DFT results

CaLaMg10 (space group Pmmm, #47) by r2SCAN → interband imaginary permittivity ε″ at 0.5 eV 93, interband imaginary permittivity ε″ at 0.75 eV 49, interband imaginary permittivity ε″ at 1 eV 42, interband imaginary permittivity ε″ at 1.25 eV 38, interband imaginary permittivity ε″ at 1.5 eV 33, interband imaginary permittivity ε″ at 2 eV 17